{"compound": "rhombohedral BaTiO3", "space_group": "R3m", "system": "at 10 GPa", "method": "PBEsol", "remark": "doubtful: two programs disagree under PBEsol", "calculated bandgap [eV]": 1.89, "observed": "BaTiO3 (P4mm) at ambient pressure: band gap = 3.4 eV"}
{"compound": "Mg3Hg3Se5Te", "space_group": "P3m1", "method": "PBEsol0+SOC", "volume [A^3/atom]": 27.8}
{"compound": "Al3NPAs", "space_group": "P3m1", "method": "r2SCAN", "formation energy [eV/atom]": -0.64}
{"compound": "Mg2Ge2PBi3", "space_group": "C2", "system": "shear strain of +4.5% between the [001] and [010] directions", "method": "PBEsol", "strain energy [meV/atom]": 0.580, "shear stress component [GPa]": 0.368}